| crystal | space group | case | theory | remark | result | experiment |
|---|---|---|---|---|---|---|
| orthorhombic TaWB | #63 | - | r²SCAN | - | shear modulus of elasticity 167 GPa; modulus of elasticity 421 GPa | - |
| orthorhombic Li2SiO3 (lithium metasilicate) | #36 | - | r²SCAN | - | shear modulus of elasticity 55 GPa; modulus of elasticity 135 GPa | - |
| tetragonal Sr2Fe2OSe2F2 | #139 | - | r²SCAN | - | shear modulus of elasticity 40 GPa; modulus of elasticity 102 GPa | - |
| orthorhombic Ca4Mn2O7 | #64 | - | r²SCAN | - | elongation of the Wulff shape 1.11; flatness of the crystal's equilibrium form 1.131; area fraction of the dominant facet family in the Wulff shape 35 %; mean specific surface energy of the Wulff polyhedron 0.94 J/m^2; nanoparticle formation energy (size 5 nm) -2.717 eV/atom; sphericity of the Wulff shape 0.85 | - |
| rhombohedral ordered Hf0.8Zr0.2N | #166 | - | r²SCAN | - | V/N 11.9 A^3/atom | - |
| Pd3AuBi6Sb2 | R-3 | - | r2SCAN+rVV10 | - | shear modulus of elasticity 23 GPa; modulus of elasticity 63 GPa | - |
| SrPd2Bi2 | P21/m | - | HSE06 with spin-orbit coupling | - | computed VBM–CBM gap 0.00 eV | SrPd2Bi2 (CaBe2Ge2 type, P4/nmm): band gap 0 eV (a metal, no gap) |
| monoclinic ordered Mg0.8Zn0.2Se | #4 | (101) surface | r²SCAN | - | surface energy per unit area 0.48 J/m^2 | - |
| ScSe2 | C2/m | - | QSGW | - | computed VBM–CBM gap 1.66 eV | - |
| WOs3 | P63/mmc | - | r²SCAN | - | E_form -0.05 eV/atom | - |
| SiAs4Se8 | P1 | - | r2SCAN+rVV10 | - | density ρ 4.68 g/cm^3; energy relative to competing phases 53 meV per atom; energy of cohesion 3.14 eV/atom | - |
| HgSnBi2 | I-42d | - | r2SCAN+rVV10 | - | net spin moment 0.00 μB per atom | - |
| rhombohedral Sc2BiSe | #166 | - | PBEsol | - | density ρ 6.92 g/cm^3; energy relative to competing phases 41 meV per atom; DOS at the Fermi level 0.52 per eV per atom | - |
| orthorhombic In3AsO7 | #63 | - | HSE06 | - | computed VBM–CBM gap 2.57 eV | - |
| cubic ScNi | #221 | (111) surface, no spin | r2SCAN+rVV10 | - | work function φ 3.39 eV | - |
| orthorhombic ErNi4Ge | #65 | - | r²SCAN | - | bulk modulus 167 GPa | - |
| cubic arsenic trioxide | - | - | r2SCAN+rVV10 | - | net spin moment 0.00 μB per atom | - |
| tetragonal Hf2Ag | #139 | - | PBEsol | - | V/N 19.9 A^3/atom | - |
| orthorhombic Sn11RuO24 | #47 | - | HSEsol | - | maximum local moment m_max 1.20 Bohr magnetons; volume magnetization μ_0M 0.00 T; energy gain of the FM state over the most stable alternative spin configuration -3 meV per magnetic atom | - |
| beta-rubidium oxalate | - | - | HSE06 | - | computed VBM–CBM gap 4.69 eV | - |
| tetragonal Ti5Si4 | #92 | - | PBEsol | - | density ρ 4.38 g/cm^3; energy relative to competing phases -20 meV per atom; DOS at the Fermi level 0.63 per eV per atom | density 4.25 g/cm³ (tetragonal) |
| monoclinic In2TeSe2 | #9 | - | HSE06 | - | computed direct band gap 0.96 eV; computed electronic band gap E_g with SOC included 0.90 eV | - |
| triclinic TlMg24Al15N32 | #1 | no spin | r2SCANh | - | E_form -1.06 eV/atom | - |
| TiS3 | P21/m | - | r2SCAN+rVV10 | - | shear modulus of elasticity 27 GPa; modulus of elasticity 68 GPa | - |
| orthorhombic TiGeO4 | #65 | - | r²SCAN | the crystal is unstable | O2 release energy 5.36 eV per molecule | - |
| orthorhombic Gd3Pd2 | #55 | (120) surface, slab: large | r²SCAN | - | *OH adsorption energy ΔE from r2SCAN -2.67 eV | - |
| hexagonal Sc3SnN2 | #194 | - | r²SCAN | - | density ρ 5.20 g/cm^3; energy relative to competing phases 6 meV per atom; energy of cohesion 5.83 eV/atom; DOS at the Fermi level 0.21 per eV per atom | - |
| cubic CaRu | #221 | no spin | r²SCAN | - | V/N 19.5 A^3/atom | - |
| La3Ru8B6 | Fmmm | - | PBEsol | - | bulk modulus 204 GPa | - |
| monoclinic AcVO4 | #14 | element: O | r2SCAN+U | - | E_f(V_O) at the surface 5.03 eV | - |
| monoclinic Ca4PdCu3 | #6 | - | r²SCAN | - | shear modulus of elasticity 22 GPa; modulus of elasticity 55 GPa | - |
| ScMoO4 | Pbcn | - | r2SCAN+U | - | bulk modulus 184 GPa | - |